When iPrOH adsorbed on amorphous Si3N4 with 4.3 NH2 and 4.3 NH per nm² (intact molecule, surface coverage 0.86 nm^-2) is calculated with r²SCAN+rVV10 (remark: one small patch, and a learned potential made the glass; the surface is metastable, as it has a lower form), the adsorption-induced deformation energy of the surface is 0.06 eV, the adsorbate preparation energy is 0.04 eV, the interaction energy of the deformed adsorbate and surface is -0.97 eV and the nonlocal vdW term of the adsorption energy is -0.29 eV.